Within DFT (PBEsol), the neutral As self-interstitial (As_{i}) in monoclinic ordered GaP0.25As0.75 (Pm) (supercell size: 32 atoms) is found to have a largest displacement of a host atom of 1.871 Å. tetragonal C2Cr4GeLa2Si3 (I4mm) was studied in DFT (PBEsol), where its net magnetic moment μ equals 0.08 μ_B/atom. A neutral Ni vacancy in Co2NiAl (I-4m2) (32-atom cell) was studied in HSE06 hybrid DFT, where its DOS within ~0.4 eV of EF equals 0.342 states/eV per atom, its spin polarisation in the vicinity of the Fermi level equals -22.08 %, its total spin moment ms of the cell equals 29.69 Bohr magnetons and its maximum spin magnetic moment on a single atom equals 1.918 Bohr magnetons. Within HSE06 hybrid DFT, N at the O position (NO) (site 3 of 3) in monoclinic BaFO4Ru (C2/m) (1/16 substitution) is found to have a calculated ε(lowest unoccupied) − ε(highest occupied) of 1.526 eV, a total spin moment ms of the cell of 3 Bohr magnetons and a maximum spin magnetic moment on a single atom of 0.537 Bohr magnetons.